Lu on Hf's site in monoclinic HfO2 [P21/c] (net spin 2 μB at charge +1 and 1 μB at charge 0) was studied in HISS (remark: the same atoms are lower as another defect; such values missed their lab check), where its vertical emission energy if radiative (electron capture at charge +1) equals 4.50 eV.

Nitrogen substituting for oxygen in monoclinic Ga₂O₃ (O site with 4 Ga ligands, mean bond length 2.01 Å, net spin moment 1 μB when the charge is 0 and 0 μB when it is -1, metastable geometry at charge 0) was studied in HISS (remark: the host also self-traps holes; such values missed their lab check), where its vertical emission energy if radiative (hole capture at charge -1) equals 0.96 eV and its vertical photoionization energy (hole release from charge 0) equals 4.20 eV.

Within r2SCAN, antimony substituting for silicon in α-quartz SiO₂ (total magnetic moment 0 μB for q = +1 and 1 μB for q = 0) (remark: such energies were too low in their lab check) is found to have a vertical emission energy if radiative (electron capture at charge +1) of 2.28 eV, a vertical photoionization energy (electron release from charge 0) of 5.81 eV, a vertical emission energy if radiative (hole capture at charge 0) of 0.79 eV and a vertical photoionization energy (hole release from charge +1) of 4.33 eV.

Within HSE06, yttrium substituting for hafnium in ordered Hf₀.₅Zr₀.₅O₂ [Pc, No. 7] (total magnetic moment 1 μB for q = 0 and 0 μB for q = -1) (remark: the same atoms are lower as another defect; such energies were too low in their lab check) is found to have a vertical emission energy if radiative (electron capture at charge 0) of 3.64 eV.

A defect pair of boron substituting for germanium and a silicon monovacancy in zinc-blende Si₀.₅Ge₀.₅ [F4̄3m, No. 216] (ordered compound, not a random alloy, M_tot(q = +1) = 0 μB, M_tot(q = 0) = 1 μB) was studied in r2SCAN (remark: one charge would lose its carrier to a band; such energies were too low in their lab check), where its vertical emission energy if radiative (electron capture at charge +1) equals 0.73 eV.

A tin-vacancy complex in Si (total magnetic moment 1 μB for q = -1 and 0 μB for q = -2) was studied in HISS (remark: it has rearranged away from the named sites; such values missed their lab check), where its vertical emission energy if radiative (electron capture at charge -1) equals 0.21 eV, its vertical photoionization energy (electron release from charge -2) equals 0.33 eV, its vertical emission energy if radiative (hole capture at charge -2) equals 1.08 eV and its vertical photoionization energy (hole release from charge -1) equals 1.20 eV.

Within r2SCAN, chromium substituting for zirconium in monoclinic ZrO₂ [P2₁/c, No. 14] (total magnetic moment 3 μB for q = -1 and 4 μB for q = -2) (remark: the host also self-traps holes; such energies were too low in their lab check) is found to have a vertical emission energy if radiative (hole capture at charge -2) of 1.93 eV.

A defect pair of silicon substituting for gallium and a nitrogen monovacancy in GaN (total spin moment of 1 μB in the +3 charge state and 0 μB in the +2 charge state, with a metastable structure in the +2 charge state) was studied in HISS (remark: one charge is never the lowest (negative U); the pair isn't bound at some charges; such values missed their lab check), where its vertical emission energy if radiative (electron capture at charge +3) equals 2.07 eV and its vertical photoionization energy (hole release from charge +3) equals 1.99 eV.

A defect pair of germanium substituting for silicon and a nitrogen monovacancy in β-Si₃N₄ (N site with 3 Si ligands, mean bond length 1.74 Å, net spin moment 0 μB when the charge is -1 and 1 μB when it is -2, metastable geometry at charge -1) was studied in r2SCAN (remark: such energies were too low in their lab check), where its vertical emission energy if radiative (electron capture at charge -1) equals 0.08 eV, its vertical photoionization energy (electron release from charge -2) equals 2.00 eV, its vertical emission energy if radiative (hole capture at charge -2) equals 2.99 eV and its vertical photoionization energy (hole release from charge -1) equals 4.91 eV.

Within HSE06, beryllium substituting for carbon in 4H-SiC [P6₃mc, No. 186] (at a cubic (k) C lattice site, total spin moment 1 μB in the +3 charge state and 0 μB in the +2 charge state) (remark: it has rearranged away from the named sites; such energies were too low in their lab check) is found to have a vertical emission energy if radiative (electron capture at charge +3) of 1.67 eV, a vertical photoionization energy (electron release from charge +2) of 3.01 eV, a vertical emission energy if radiative (hole capture at charge +2) of 0.13 eV and a vertical photoionization energy (hole release from charge +3) of 1.47 eV.

Cr on Al's site in α-Al2O3 [R-3c] (net spin 2 μB at charge +1 and 3 μB at charge 0) was studied in HSE06 (remark: such energies were too low in their lab check), where its vertical emission energy if radiative (electron capture at charge +1) equals 5.46 eV, its vertical photoionization energy (electron release from charge 0) equals 7.71 eV, its vertical emission energy if radiative (hole capture at charge 0) equals 0.40 eV and its vertical photoionization energy (hole release from charge +1) equals 2.65 eV.

Within HISS, a defect pair of a gallium monovacancy and a hydrogen interstitial in ZnGaInO₄ [P2/m, No. 10] (no cation disorder, net spin moment 0 μB in charge state 0 and 1 μB in charge state -1, charge state 0 being a metastable configuration) (remark: one charge is never the lowest (negative U); a lower electronic state was found; one charge would lose its carrier to a band; such values missed their lab check) is found to have a vertical emission energy if radiative (electron capture at charge 0) of 3.39 eV and a vertical photoionization energy (hole release from charge 0) of 0.65 eV.